Cs2Rb2Na8As3P (Fmm2) by HSE06 → energy of mixing ΔE$_{mix}$ (reference states: CsRbNa$_{4}$As$_{2}$ and CsRbNa$_{4}$P$_{2}$, both in space group Pmm2) 0.335 meV atom⁻¹